DFT results

At the WC level, Cs$_2$NaMnF$_6$ [#225] shows a calculated VBM–CBM gap of 0.00 eV.
At the PBE level, a sheet of TiS2 shows a length of lattice vector a of 3.410 Å, an average nearest-neighbour interatomic distance of 2.429 Å and a thickness excluding van der Waals radii of 2.844 Å.